Simulation summary

Within r²SCAN, trigonal AuPdRhBa$_6$ (P-31c, No. 163) is found to have a V/N of 44.8 A^3/atom.
orthorhombic Ba$_2$AsS$_3$Br (Pnma, No. 62) was studied in r2SCAN+rVV10, where its formation energy per atom equals -1.78 eV per atom.
Within r²SCAN, hexagonal Pd$_6$Sr$_2$As$_3$ (P-62m, No. 189) is found to have a CIE L* of 77, an a* coordinate in CIELAB color space of 2, a yellowness (b*) of 0.00 and a chroma C* of 2.
The 189Os nuclear gamma resonance (NGR) spectrum of triclinic Os$_2$MnO$_8$ (P-1, No. 2) was studied in r2SCAN+rVV10, where its Os Mössbauer isomer shift with respect to the ¹⁸⁹Ir source equals -1.86 mm/s.